Simulation summary

Q: What does r²SCAN+rVV10 give for the reaction Si-H + HF → Si-F + H2 of one molecule with one Si-H bond in hydrogenated amorphous silicon carbide (a-SiC:H, 42 at.% H, Si₄₀C₄₄H₆₀ cell) (at one 1.48 Å bond picked as typical, with the attacked Si bonded to 1 H and 3 C, and the leaving H to 1 Si) (remark: the glass is a bond-switching model)?
A: The ZPVE contribution to the reactant-complex energy (w.r.t. the infinitely separated molecule and glass) is 0.05 eV, the zero-point energy (ZPE) contribution to the transition state energy, referenced to the isolated molecule and the empty glass is -0.02 eV and the change in zero-point energy on reaction, from the free gas and the empty glass to the reacted glass and the free by-product is -0.15 eV.